Simulation summary

Q: What does HSE give for the (0 1 0) facet of SrAuSbTe$_3$ [P2$_1$/m, #11] (6.6 Å thick)?
A: The average nearest-neighbor distance is 2.827 Å, the z$_{max}$ − z$_{min}$ of the slab's atomic positions is 5.096 Å and the minimum atomic pair distance r$_{min}$ is 2.655 Å.

Task: estimate the r²SCAN result for the (1 1 0) facet of cubic double perovskite Ba$_2$YMoO$_6$ (11.8 Å thick).
Answer: average nearest-neighbor distance 2.141 Å, z$_{max}$ − z$_{min}$ of the slab's atomic positions 11.23 Å and minimum atomic pair distance r$_{min}$ 1.782 Å

Task: estimate the HSE result for the (0 0 1) facet of Cu$_2$HfS$_2$Se [C2/m, #12] (19.9 Å thick).
Answer: average nearest-neighbor distance 2.346 Å, z$_{max}$ − z$_{min}$ of the slab's atomic positions 19.09 Å and minimum atomic pair distance r$_{min}$ 2.279 Å

Q: What does r²SCAN give for the (010) surface of Ru3Ga2Al [Cmmm] (6.3 Å film)?
A: The average nearest-neighbor distance is 2.569 Å, the z$_{max}$ − z$_{min}$ of the slab's atomic positions is 4.260 Å and the minimum atomic pair distance r$_{min}$ is 2.547 Å.

Q: What does r²SCAN give for the (100) surface of ZrPd2Al5 [I4/mmm] (8.2 Å film)?
A: The average nearest-neighbor distance is 2.591 Å, the z$_{max}$ − z$_{min}$ of the slab's atomic positions is 6.251 Å and the minimum atomic pair distance r$_{min}$ is 2.470 Å.

Task: estimate the GGA-PBEsol result for a film with its surfaces parallel to the (010) planes of Hf$_2$Co$_2$Zn (film thickness ~10 Å, plane indexed on the ordered lattice, Cu replacing the outermost Co atoms).
Answer: average nearest-neighbor distance 2.425 Å, z$_{max}$ − z$_{min}$ of the atomic positions 10.11 Å and nearest-neighbor distance between a substituted site and the rest of the film 2.314 Å

Q: What does HSE give for the (1 1 0) facet of La$_2$NSeF [C2/m, #12] (7.6 Å thick)?
A: The average nearest-neighbor distance is 2.376 Å, the z$_{max}$ − z$_{min}$ of the slab's atomic positions is 6.226 Å and the minimum atomic pair distance r$_{min}$ is 2.045 Å.

Q: What does HSE give for the (11-20) surface of BaCdOS [P63mc] (4.2 Å film)?
A: The average nearest-neighbor distance is 2.231 Å, the z$_{max}$ − z$_{min}$ of the slab's atomic positions is 2.219 Å and the minimum atomic pair distance r$_{min}$ is 2.050 Å.